DFT results

Cu6Hg3As4S12 (space group R3)
functional: r2SCAN
bulk modulus: 61 GPa